DFT-HSE06 run on Cs₃In₂O₆Tl (space group C2/m) (remark: doubtful: it includes the strain energy of another functional's geometry) finished: excess enthalpy over a mechanical mixture of R3̄m CsTlO₂ and R3̄m CsInO₂ = 0.906 meV per atom